formula, symmetry, functional, computed minimum direct band gap [eV], experiment
As2Te3 (arsenic telluride), Pnma, r2SCAN+rVV10, 0.46, As2Te3 (C2/m): band gap 1.0 eV (298 K)